* a Si dangling bond (backed by one Ge, one O and one Si) with added Cl near the interface of HfO2/SiO2 on Si0.5Ge0.5(001) strained to Si, 0.4 Å into the Si0.5Ge0.5 from interface 4, the lower (001) face of Si0.5Ge0.5 against SiO2: r²SCAN (remark: one site in one model; the site was built around H, so may be tight; a lower structure may be missing; not checked against measurements) passivation energy referenced to molecular Cl2 (negative = exothermic, EF at mid-gap of Si0.5Ge0.5) -3.19 eV, HCl-based passivation reaction energy with 1/2 H2 by-product (negative if exothermic), Fermi energy at mid-gap of Si0.5Ge0.5 -2.22 eV
* near-interface Ga dangling bond (three N neighbours) with an extra Cl, Si3N4 on polar-face Al0.25Ga0.75N, 0.6 Å into Al0.25Ga0.75N from its metal-face (0001) plane, which forms interface 1 with Si3N4: r²SCAN (remark: one site in one model; the site was built around H, so may be tight; a lower structure may be missing; the passivant also bonds to other atoms; not checked against measurements) passivation energy referenced to molecular Cl2 (negative = exothermic, EF at mid-gap of Al0.25Ga0.75N) -1.55 eV, HCl-based passivation reaction energy with 1/2 H2 by-product (negative if exothermic), Fermi energy at mid-gap of Al0.25Ga0.75N -0.58 eV
* V_O with added Cl near the a-HfO2/a-SiO2 interface, at a depth of 1.2 Å in amorphous HfO2 from interface 1: HSE (remark: one site in one model; a nearby site is lower; a lower state of another sort isn't counted; a lower structure may be missing; includes a wider rearrangement of the stack; not checked against measurements) ΔE of the passivation reaction with Cl2 molecules as reference, EF = midgap of a-HfO2 (ΔE < 0 exothermic) -2.41 eV, passivation reaction energy with HCl as source and 1/2 H2 as by-product, EF at mid-gap of amorphous HfO2 (negative if exothermic) -1.43 eV